SevenNet-0 (machine-learned potential) predicts that rhombohedral AgNbWO6 (R3, No. 146) has an atomic volume of 13.5 Å³ per atom. When unstrained SiC (cubic, F-43m) is measured, the smallest direct gap is 6.0 eV (300 K). GW (G0W0@PBEsol) predicts that 4H-SiC (P63mc) (+1.5% biaxial strain in the (0001) plane) has a calculated direct gap E_g,dir of 4.348 eV. PBEsol+U gives TiVO4 (Cm) a largest local spin magnetic moment μ_spin of 1.041 Bohr magnetons. PBE predicts that hexagonal HfMo2N3 (P63/mmc, No. 194) has a mean density of states in a window of roughly ±0.4 eV centred on E_F of 0.350 states/eV per atom and an energy relative to the ordered P-6m2 structure of -17.77 meV/atom. PET-OMAD-S+D3(BJ) (machine-learned potential) predicts that tetragonal ZrSi3O8 (P-4m2, No. 115) ((001) biaxial strain, ε = -1.5%) has a strain energy per atom of 2.672 meV/atom and an average in-plane stress (tensile positive) of -1.447 GPa. r²SCAN predicts that Al2AsSb (Pmn21) (on the lattice of Ga2AsSb) (remark: without LO-TO splitting) has a highest Γ-point phonon frequency of 373 cm^-1. r²SCAN predicts that VRu2NbO8 (Pm) (remark: doubtful: it includes the strain energy of another functional's geometry) has a ΔE_f of -2.03 eV atom⁻¹. PBE gives Sc2AlBN4 (Cm) a Sc-site bond length averaged over the 4 nearest neighbours of 2.128 angstrom. PBEsol predicts that tetragonal Ta2HfC3 (I4/mmm, No. 139) (lattice fixed to that of Ta2NbC3) has a mean density of states in a window of roughly ±0.2 eV centred on E_F of 0.278 states/eV per atom, a Drude ħω_p (rms average over x, y and z) of 6.918 eV, an intraband plasma energy for polarisation parallel to the basal plane of 6.798 eV, a ħω_p,c of 7.151 eV, a directionally averaged resistivity–mean free path product of 8.952 10⁻¹⁶ Ω m² and an in-plane ρλ product of 9.183 10⁻¹⁶ Ω m². PBEsol gives tetragonal HfGeSi2O8 (I-4m2, No. 119) (remark: without LO-TO splitting) a highest Γ-point phonon frequency of 1067 cm^-1. SevenNet-l3i5 (machine-learned potential) gives ReO3-type WO3 (under uniaxial strain of -1.5% in the [001] direction) a strain energy per atom of 6.199 meV/atom and a σ_uniaxial (tensile > 0) of -9.402 GPa. r²SCAN predicts that CsMnTiF7 (Cmcm) has a calculated E_CBM − E_VBM over the mesh k-points only (may exceed the true E_g, taken as 0 if below 0.1 eV) of 1.89 eV.